Computed values

| crystal | symmetry | functional | E_form [eV/atom] | experiment |
|---|---|---|---|---|
| CrF₆LiZn | P-31c | r2SCAN+U | -2.94 | - |
| HgWCl6 | C2/m | r2SCAN+U+rVV10 | -0.83 | - |
| Cu₂Mg₃ | P4/mbm | DFT-r2SCAN | -0.05 | - |
| NaLi2USe4 | I4/mmm | DFT-r2SCAN | -1.40 | - |
| CaYMg14 | P-6m2 | DFT-r2SCAN | 0.01 | - |
| Al₃SiTb₆ | I4/mcm | DFT-r2SCAN | -0.48 | - |
| CoHoSi₂ | Cmcm | DFT-r2SCAN | -0.76 | - |
| Au₂CaZn₃ | P6/mmm | DFT-r2SCAN | -0.48 | - |
| Ag₆AsCl₁₂ | R-3 | r2SCAN+rVV10 | -0.65 | - |
| Ba₃CeCr₂O₉ | C2 | r2SCAN+U | -2.87 | - |
| Ba4La2Cu6O13 | Fmmm | r2SCAN+U | -2.11 | - |
| Cu₃Mg₄ | P6/mmm | DFT-r2SCAN | -0.03 | - |
| Pd8Cu2Te | C2/m | DFT-r2SCAN | -0.14 | - |
| Br₈CsOsRb₂ | P-1 | r2SCAN+rVV10 | -1.09 | - |
| C13H14N2O5S | P-1 | r2SCAN+rVV10 | -0.33 | - |
| Mg5Ni4Ag | P4/mmm | DFT-r2SCAN | -0.11 | - |
| Ag₄Sc₂Zn₃ | Fmmm | DFT-r2SCAN | -0.28 | - |
| BaGaPZn₂ | I4mm | DFT-r2SCAN | -0.54 | - |
| FeNbPt₁₄ | P4/mmm | DFT-r2SCAN | -0.28 | - |
| Al₅LiY₆ | Cmmm | DFT-r2SCAN | -0.41 | - |
| AlNiSc₂ | P4/mmm | DFT-r2SCAN | -0.47 | - |
| VPt12Sn3 | P4/mmm | DFT-r2SCAN | -0.42 | - |
| BrF₅K | C2/c | DFT-r2SCAN | -1.55 | - |
| C | Fmmm | r2SCAN+rVV10 | 0.00 | C (diamond, Fd-3m): formation enthalpy = 0.0197 eV/atom (298 K, calorimetry) |